First-principles data

- CsCoFeF<sub>6</sub> [C2/m]: r²SCAN+U crystallographic density D<sub>x</sub> 4.20 g/cm3, energy relative to the most stable decomposition products -13 meV atom⁻¹
- Li<sub>2</sub>Ni<sub>3</sub>RhO<sub>6</sub> [C2/m]: r²SCAN+U total magnetic moment per atom 0.00 μB per atom
- Ca<sub>2</sub>FeCrO<sub>4</sub> [I4/mmm]: r2SCAN V/N 12.1 Å^3/atom
- Cr<sub>2</sub>O<sub>5</sub> [C2/c], element: Li: r²SCAN+U V<sub>avg</sub> for Li intercalation 3.91 V, Li intercalation capacity 71 mAh/g
- CsHSO4·H2O [P1]: r²SCAN+rVV10 formation enthalpy -1.50 eV atom⁻¹
- SrCaMg2Si2 [Pmc21]: r2SCAN formation enthalpy -0.48 eV atom⁻¹
- Lu<sub>7</sub>Sc<sub>5</sub>O<sub>18</sub> [P2<sub>1</sub>/c]: HSE06 calculated smallest valence-to-conduction band separation at the same k-point 6.51 eV, crystallographic density D<sub>x</sub> 7.92 g/cm3, energy relative to the most stable decomposition products 68 meV atom⁻¹
- CoCrF<sub>6</sub> [P2<sub>1</sub>/c], transition: Néel: r²SCAN+U fit to orders, Monte Carlo T_N (fit to magnetic configurations) 229 K
- AgIn<sub>3</sub>As<sub>2</sub>Te<sub>2</sub> [P-4m2]: r²SCAN+rVV10 bulk modulus B 51 GPa
- Li<sub>2</sub>AuSn<sub>2</sub> [I4<sub>1</sub>/amd]: r2SCAN calculated electronic band gap 0.00 eV
- β-Cr<sub>2</sub>P<sub>2</sub>O<sub>7</sub>: r²SCAN+U crystallographic density D<sub>x</sub> 3.57 g/cm3, energy relative to the most stable decomposition products 42 meV atom⁻¹
- Sc<sub>2</sub>Mo<sub>3</sub>Si [P6<sub>3</sub>/mmc]: PBE formation enthalpy -0.25 eV atom⁻¹
- YBiMn<sub>2</sub>O<sub>6</sub> [Pmc2<sub>1</sub>]: r2SCAN V/N 11.7 Å^3/atom
- BaPt<sub>2</sub>Be<sub>2</sub> [I4/mmm]: PBE crystallographic density D<sub>x</sub> 9.78 g/cm3, energy relative to the most stable decomposition products 140 meV atom⁻¹, cohesive energy 4.62 eV atom⁻¹, electronic density of states at the Fermi level N(E<sub>F</sub>) 0.40 per eV per atom
- Na<sub>2</sub>H<sub>2</sub>S<sub>3</sub>O<sub>10</sub>F<sub>2</sub> [C2]: an optimally tuned hybrid (PBE-based) calculated E<sub>g</sub>,dir − E<sub>g</sub>,fund (OT hybrid functional) 0.00 eV, tuned fraction of short-range exact exchange 47.1 %, Wannier spread Ω of the orbital used for tuning 2.61 Å²
- MnCuTlS2 [Cccm, orthorhombic]: r2SCAN V/N 20.6 Å^3/atom
- TlGaF<sub>4</sub> [I4/mcm]: r²SCAN+rVV10 crystallographic density D<sub>x</sub> 6.74 g/cm3, energy relative to the most stable decomposition products 12 meV atom⁻¹, cohesive energy 4.14 eV atom⁻¹
- RuCrCa2O6 [P21/c, monoclinic]: r2SCAN V/N 11.0 Å^3/atom
- RbSnBi [Pnma]: PBE total magnetic moment per atom 0.00 μB per atom
- TaWC<sub>2</sub> [P6<sub>3</sub>mc]: r2SCAN crystallographic density D<sub>x</sub> 14.97 g/cm3, energy relative to the most stable decomposition products 66 meV atom⁻¹, cohesive energy 8.15 eV atom⁻¹, electronic density of states at the Fermi level N(E<sub>F</sub>) 0.13 per eV per atom
- MoFeP [P-62m], spin-paired calculation: r2SCAN V/N 12.0 Å^3/atom
- Ca<sub>2</sub>GeSiN<sub>4</sub> [I-4]: G0W0 with the Bethe-Salpeter equation (from r²SCAN) calculated G0W0+BSE optical gap 5.16 eV, lowest zero-momentum exciton energy E<sub>X</sub> (G0W0/BSE) 5.16 eV, calculated E<sub>b</sub> of the optical-gap exciton 0.24 eV
- inverse spinel CuFe<sub>2</sub>O<sub>4</sub> [Imma], double counting: following, kelvin: 600: PBEsol+DMFT at 600 K, paramagnetic band gap of the paramagnetic state from DMFT 2.7 eV, largest screened local moment along one axis from paramagnetic DMFT 4.7 Bohr magnetons, largest instantaneous local magnetic moment along one axis from DMFT 4.74 Bohr magnetons
- NaBe2F5 [Cm]: r²SCAN+rVV10 V/N 11.0 Å^3/atom